Simulation summary

cubic ReSSe in #216 | LAK | formation energy per atom -0.53 eV per atom
triclinic Y4AlGa3O12 in #2 | GGA-PBEsol (remark: doubtful) | m_h* (harmonic average over directions) 1.152 m0
YNbO4 in Cmmm | GGA-PBEsol | softest optical mode frequency at q = 0 (negative if unstable) -179.7 cm-1 | mean electronic dielectric constant ε_∞ 5.330 | polarization-averaged long-wavelength refractive index 2.309
orthorhombic Ag2Au in #63 | r²SCAN | calculated electronic band gap 0.00 eV
cubic NiSnGe in #216 | HISS | density of states N(E) averaged over approximately E_F ± 0.2 eV 0.278 states/eV per atom | Fermi velocity averaged over the Fermi surface 10.91 10⁵ m/s
tetragonal Ni2RhAl in #123, on the lattice of Pt2RhAl | LDA | net magnetization 0.13 Bohr magnetons per atom
MgZn3Zr4Rh4 in I4mm, -1.6% uniaxial strain along [001] | PET-OMat-S (machine-learned potential) | softest optical mode frequency at q = 0 (negative if unstable) 64.52 cm-1
rhombohedral In5Al2P4As3 in #160 | GFN1-xTB (tight binding) | average volume per atom 25.0 A^3/atom
Ti3Mn2Fe in P4/mmm, +3% biaxial strain in the (001) plane | r²SCAN (remark: doubtful) | average volume per atom 14.4 A^3/atom
InGaYP3 in P63mc | r²SCAN+rVV10 | m_h* (harmonic average over directions) 0.378 m0
tetragonal Ba2MgS2Br2 in #139 | r²SCAN | total (electronic + ionic) dielectric constant 13.2
tetragonal RbKPo in #119 | GGA-PBEsol | total (electronic + ionic) dielectric constant 6.4
tetragonal lanthanum copper oxysulfide (LaCuOS) in #129, at 5 GPa | r²SCAN (remark: without LO-TO splitting) | highest optical phonon frequency at Γ 485 cm-1
orthorhombic Ni2Al in #36 | HSE06 (remark: without LO-TO splitting) | highest optical phonon frequency at Γ 353 cm-1
trigonal In2GaP2Sb in #156 | GGA-PBEsol | C33 117.6 GPa | C44 25.26 GPa | isotropic Poisson ratio (VRH) 0.298 | H_V (empirical estimate) 4.069 GPa | polycrystalline longitudinal elastic wave velocity v_l 4.311 km s⁻¹ | polycrystalline transverse sound velocity 2.310 km s⁻¹
orthorhombic Mo3Cr in #71 | SevenNet-0 (machine-learned potential) | softest optical mode frequency at q = 0 (negative if unstable) 109.3 cm-1